1. tetragonal ZrSiO4 (I41/amd, no. 141), Pt-for-Si substitution: r2SCAN with HSE06 band edges (remark: spin-orbit coupling matters here, and is left out; less sure for a partly filled d or f shell; the host's gap may be too narrow) double donor level (2+/+) above Ev 0.77 eV, double donor level (2+/+) below Ec 5.68 eV, donor level (+/0) above Ev 1.81 eV, donor level (+/0) below Ec 4.64 eV, acceptor level (0/-) above Ev 3.15 eV, acceptor level (0/-) below Ec 3.30 eV
2. the reaction CH3N(CH2)CH3* → CH3N(CH)CH3* + H* on Al/Ru-terminated RuAl(110): harmonic transition-state theory on rev-vdW-DF2 (remark: this method missed its lab check on barriers) log10 of the forward rate constant in s⁻¹ at 200 °C 11.7, log10 of the forward rate constant in s⁻¹ at 300 °C 11.9, log10 of the forward rate constant in s⁻¹ at 400 °C 12.1, log10 of the backward rate constant in site⁻¹ s⁻¹ at 300 °C and unit coverages 7.6
3. tetragonal FeSi2 (P4/mmm, no. 123), disorder due to antisite defects, Bragg–Williams order parameter 0.74, with 1 for perfect order and 0 for complete disorder, initialized ferromagnetically: GGA-PBEsol (remark: not fully relaxed) density of states at the Fermi level 0.43 states/(eV atom), per-atom energy increase over the pristine crystal 0.202 eV/atom
4. amorphous mixed oxide of indium, gallium and zinc in the atomic proportions 5:1:6, O atom (bonded to 1 In and 3 Zn; 3.44 Å from the defect) at an O vacancy (charge 0; the missing O was bonded to 2 In and 1 Ga; nearest metals In at 1.6 Å, Ga at 1.7 Å, In at 2.4 Å, Zn at 3.3 Å and In at 3.6 Å): r2SCAN meta-GGA (remark: not checked against measurements; a learned potential made the glass; it may ionize in a larger cell; with the core hole its sign may differ) initial-state ΔBE(O 1s) vs. the O mean in the defect-free film 0.02 eV, initial-state chemical shift of the O 1s XPS binding energy from the same atom's defect-free value -0.28 eV
5. amorphous In-Ga-Zn oxide (In:Ga:Zn = 1:3:2), O atom (bonded to 1 In, 1 Ga and 2 Zn; 3.03 Å from the defect) at an O vacancy (charge 0; the missing O was bonded to 1 In, 1 Ga and 2 Zn; nearest metals In at 1.5 Å, Zn at 1.8 Å, Ga at 2.0 Å, Zn at 2.5 Å and Ga at 3.6 Å): r2SCAN meta-GGA (remark: not checked against measurements; a learned potential made the glass; with the core hole its sign may differ) initial-state ΔBE(O 1s) vs. the O mean in the defect-free film 0.82 eV, initial-state chemical shift of the O 1s XPS binding energy from the same atom's defect-free value 0.12 eV
6. surface reaction Ir(CH2CHCH2)3_ads → Ir(CH2CHCH2)2_ads + CH2CHCH2_ads over Ir(100): harmonic transition-state theory on r2SCAN+rVV10//rev-vdW-DF2 (remark: the same calculation in rev-vdW-DF2 missed its lab check on barriers) log10 of the forward rate constant in s⁻¹ at 200 °C 6.2, log10 of the forward rate constant in s⁻¹ at 300 °C 7.4, log10 of the forward rate constant in s⁻¹ at 400 °C 8.3, log10 of the backward rate constant in site⁻¹ s⁻¹ at 300 °C and unit coverages -31.7, log₁₀ of the surface reaction probability per collision from the gas phase at 300 °C 0.0
7. reaction Cu(P(CH3)3)(acac)* → Cu(CH3C(O)CHC(CH2)O)(P(CH3)3)* + H* on Al/Cu-terminated θ-CuAl2(101), acac: acetylacetonate: rev-vdW-DF2 (remark: this method missed its lab check; only an estimate, as no saddle converged) Ea from the adsorbed reactant 0.81 eV, TS energy vs. gas-phase reactant -1.88 eV
8. reaction of MoO2F2 with H2O2 to form MoO2(OOH)F and HF in the gas phase: r2SCAN-D4//ωB97X-D3(BJ) (remark: the same calculation in ωB97M-V missed its lab check on transition metals' reaction enthalpies) enthalpy of reaction at 298 K 6.3 kJ mol⁻¹
9. Mg-substituted wurtzite ZnS (16.7% cation-site substitution), no applied stress, one quasirandom Zn40Mg8S48 supercell, single-domain homogeneous reversal by way of the h-BN-type structure: GGA-PBEsol (remark: not checked against measurements) ferroelectric switching barrier 286.7 meV per formula unit, ΔE(reversed − initial), same dopant site occupancy 0.1 meV per formula unit
10. W deposition on an W(110) substrate by thermal ALD with sequential exposures to WCl6 and then N2H4, doses: 10 Pa for 2 s then 100 Pa for 10 s, with 5 s purges: a mean-field microkinetic model on rev-vdW-DF2 (worse than guessing on published processes) (remark: this model missed its lab check; saturation is unsure, as dense layers rebuild the surface; no growth of W, with solid WCl3 favoured; that may be false, as this functional puts deposition too far uphill) net growth per cycle of tungsten at a deposition temperature of 200 °C 0.00 atoms/nm²
11. hexafluorobutadiene adsorbed on 4H-SiC(0001), with one H on each top Si atom, undissociated, 1.02 molecules/nm²: HSE06-D3//r2SCAN+rVV10 (remark: not checked against measurements) electronic adsorption energy ΔE_ads, exothermic negative -0.33 eV
12. diamond-cubic Ge (Fd-3m), C on Ge's site next to Ga on Ge's site, at the measured lattice, charge -1, C3v symmetry, local vibrational mode: the highest of 2, 2-fold degenerate: GGA-PBEsol harmonic vibrational frequency (64-site supercell, single k-point) 531 cm-1
13. HfO2 (Pca21), Al on Hf's site next to interstitial H, charge -1, spin 1/2, about C1 symmetry, nucleus: Hf with 7 O at 2.05 to 2.23 Å, 3.44 Å from the atom with the most spin: DD-PBE0 on HSE06 geometries (remark: this charge is never the stable one; the electron may be partly the host's own) Voronoi spin population of the atom 0.019 electrons
14. rearranged amorphous SiO2 with free OH, then modified by adding 0.7 HF per nm², recoil ejection of SiF(OH) from the surface, outward momentum normal to the surface imparted to the entire SiF(OH) moiety, attached via 2 Si–O bonds with its Si lying 1.39 Å beneath the topmost atom, 1.45 nm² simulation cell, 0 K: r2SCAN meta-GGA (remark: a learned potential made the glass) average Bader charge on the bonded O neighbours prior to recoil -1.61 e
15. H/Ru(0001) (1 ML, fcc hollow), N atom (bonded to 2 C and Si) of intact adsorbed SiH3(NMe2), surface coverage 0.99 nm⁻²: PBEsol ΔSCF on r2SCAN+rVV10 geometries (remark: not checked against measurements) core-level N 1s binding-energy shift (relative to N bonded to 2 C and Si in gaseous SiH3(NMe2), after adding the adsorbate-free surface's work function) -0.76 eV
16. beta-Ga2O3 (C2/m), Be on Ga's site next to C on O's site, in its lowest form at each charge: HSE06 hybrid DFT (remark: its two charges lie on unlike sites or axes; not checked against measurements) transition level (3+/+) above Ev 2.95 eV, linear pressure coefficient of ε(+3/+1) − E_VBM -6 meV/GPa, pressure coefficient of EC − ε(+3/+1) 52 meV/GPa